Computed values

Within transition-state theory on RPBE//r²SCAN+rVV10, the reaction SnH2* → Sn* + H2(g) (elimination from an adsorbed fragment; the group's H leaves with one of its own H atoms) bridging neighbouring atoms of two dimers in one row (Si and Si) on (001)-(2×1) surface of Si, clean away from the reaction site (2.36 nm² surface cell) (remark: not checked against measurements; a state with two lone dangling bonds may have a lower, spin-polarized form) is found to have a log₁₀ of the first-order rate constant for barrier crossing at 400 °C, in s⁻¹ of 3.6, a log₁₀ of the first-order rate constant for barrier crossing at 600 °C, in s⁻¹ of 6.0, a log₁₀ of the first-order rate constant for barrier crossing at 800 °C, in s⁻¹ of 7.4 and a log₁₀ of the first-order rate constant for barrier crossing at 1000 °C, in s⁻¹ of 8.5. Within transition-state theory on rev-vdW-DF2//r²SCAN+rVV10, the etch step *NbBr + *Br → NbBr2(g) (the Nb is an adatom, and takes Br from the terrace) on Nb(110) with 0.8 Br/nm² on the terrace (1.23 nm² surface cell) (remark: not checked against measurements; its electronic state is in doubt; the products lie above the transition state) is found to have a log10 of the barrier-crossing rate constant in s⁻¹ at 25 °C of 7.5, a log10 of the barrier-crossing rate constant in s⁻¹ at 250 °C of 9.8 and a log10 of the barrier-crossing rate constant in s⁻¹ at 600 °C of 11.0. The reaction O-H* + NiCp2 → O-Ni(C5H5)* + CpH (first ligand exchange) on α-cristobalite SiO$_2$(101) terminated by 4.9 non-geminal single silanol groups per nm² (1.63 nm² surface cell) was studied in transition-state theory on rev-vdW-DF2//r²SCAN+rVV10 (remark: r2SCAN+rVV10 missed its lab check on barriers; its electronic state is in doubt; the products lie above the transition state), where its lg(k/s⁻¹), adsorbed state → TS, at 100 °C equals 0.2, its lg(k/s⁻¹), adsorbed state → TS, at 200 °C equals 2.7, its lg(k/s⁻¹), adsorbed state → TS, at 300 °C equals 4.3 and its lg(k/s⁻¹), adsorbed state → TS, at 400 °C equals 5.5. The reaction CH3* + H* → CH4(g) (recombinative desorption) at two neighbouring top atoms (Sc-CH3 and Ga-H) on otherwise H-covered GaN(0001) (H on three top atoms in four, 1.05 nm² cell) was studied in transition-state theory on rev-vdW-DF2//r²SCAN+rVV10 (remark: r2SCAN+rVV10 missed its lab check on barriers), where its log₁₀ of the first-order rate constant for barrier crossing at 700 °C, in s⁻¹ equals 6.9, its log₁₀ of the first-order rate constant for barrier crossing at 900 °C, in s⁻¹ equals 7.9 and its log₁₀ of the first-order rate constant for barrier crossing at 1100 °C, in s⁻¹ equals 8.7. The reaction O-H* + Si(OEt)4 → O-Si(OEt)3* + EtOH (first ligand exchange) on amorphous InGaZnO4 with 6.9 OH per nm² (1.16 nm² cell) was studied in transition-state theory on r²SCAN+rVV10 (remark: this method missed its lab check on barriers; a more strongly bound state lies off this path; one patch of a glass that a learned potential made), where its lg(k/s⁻¹), adsorbed state → TS, at 100 °C equals 4.1, its lg(k/s⁻¹), adsorbed state → TS, at 200 °C equals 5.8, its lg(k/s⁻¹), adsorbed state → TS, at 300 °C equals 6.9 and its lg(k/s⁻¹), adsorbed state → TS, at 400 °C equals 7.6. Within transition-state theory on HSE06-D3(BJ)//r²SCAN+rVV10 with a CCSD(T) cluster correction, the reaction H* + H* → H2(g) (recombinative desorption) at two bonded surface atoms (Ge-H and Ge-H) on H-covered Si(110) (1.25 nm² cell) (remark: r2SCAN+rVV10 missed its lab check on barriers; a higher saddle may lie on the way; other bonds change too; the surface rearranged as it relaxed) is found to have a log₁₀ of the first-order rate constant for barrier crossing at 400 °C, in s⁻¹ of -5.9, a log₁₀ of the first-order rate constant for barrier crossing at 600 °C, in s⁻¹ of -1.4, a log₁₀ of the first-order rate constant for barrier crossing at 800 °C, in s⁻¹ of 1.5 and a log₁₀ of the first-order rate constant for barrier crossing at 1000 °C, in s⁻¹ of 3.4. The reaction NH2* + H* → NH* + H2(g) (elimination from an adsorbed fragment; the group's H leaves with the other site's H) at two neighbouring top atoms (Ga-NH2 and Ga-H) on otherwise H-covered GaN(0001) (H on three top atoms in four, 1.05 nm² cell) was studied in transition-state theory on HSE06-D3(BJ)//r²SCAN+rVV10 (remark: not checked against measurements; the surface rearranged as it relaxed), where its log₁₀ of the first-order rate constant for barrier crossing at 700 °C, in s⁻¹ equals 3.7, its log₁₀ of the first-order rate constant for barrier crossing at 900 °C, in s⁻¹ equals 5.4 and its log₁₀ of the first-order rate constant for barrier crossing at 1100 °C, in s⁻¹ equals 6.6. The ligand transfer F* + BCl3 → Cl* + BFCl2, which hands Cl to a top La atom (originally bonded to 9 F) on (0001) LaF$_3$ (1.33 nm² surface cell) was studied in transition-state theory on rev-vdW-DF2//r²SCAN+rVV10 (remark: r2SCAN+rVV10 missed its lab check on barriers; the products lie above the transition state), where its log10 of the rate coefficient in s⁻¹ for crossing the activation barrier from the adsorbed state, 150 °C equals 7.8, its log10 of the rate coefficient in s⁻¹ for crossing the activation barrier from the adsorbed state, 250 °C equals 8.8 and its log10 of the rate coefficient in s⁻¹ for crossing the activation barrier from the adsorbed state, 350 °C equals 9.4.